Simulation summary

triclinic Rb2Ag(BF4)F2 (P1, No. 1) by r2SCAN meta-GGA => mean atomic volume 17.1 Å³ per atom
tetragonal CaPtN (P4_2/mmc, No. 131) by r2SCAN meta-GGA => mean atomic volume 16.8 Å³ per atom
cubic MnCoPdGa (F-43m, No. 216) by r2SCAN meta-GGA => mean atomic volume 13.3 Å³ per atom
hexagonal ScZr11 (P6/mmm, No. 191) by r2SCAN meta-GGA => mean atomic volume 23.4 Å³ per atom
monoclinic CaIn3Bi4 (C2/m, No. 12) by r2SCAN+rVV10 => mean atomic volume 29.2 Å³ per atom
tetragonal LaTa2Al4 (I4/mmm, No. 139) by r2SCAN meta-GGA => mean atomic volume 19.3 Å³ per atom
tetragonal Cr4Mn5Al (P4/mmm, No. 123) by r2SCAN meta-GGA => mean atomic volume 14.2 Å³ per atom
monoclinic Sr2PtGe (P2_1/m, No. 11) by r2SCAN meta-GGA => mean atomic volume 28.5 Å³ per atom